Calculated properties

Calculations on 2H-Ag with PET-OMAD-S (machine-learned potential) yield a Hill-averaged shear modulus GH of 40.88 GPa, a Young's modulus E in the Hill approximation of 109.6 GPa, an elastic tensor component C11 of 174.0 GPa, an elastic tensor component C12 of 89.49 GPa, an elastic tensor component C13 of 80.68 GPa and an elastic tensor component C33 of 183.2 GPa. In the lab, Ag (Fm-3m) shows a Young's modulus of 78 GPa. In the lab, Ag (fcc, Fm-3m) shows a shear modulus of 30 GPa.
Calculations on TiWMoAl₅ [P4/mmm, no. 123] with PET-OMat-S (machine-learned potential) yield a Hill-averaged shear modulus GH of 49.56 GPa, a Young's modulus E in the Hill approximation of 132.5 GPa, an elastic tensor component C11 of 176.2 GPa, an elastic tensor component C12 of 158.6 GPa, an elastic tensor component C13 of 84.63 GPa and an elastic tensor component C33 of 213.9 GPa.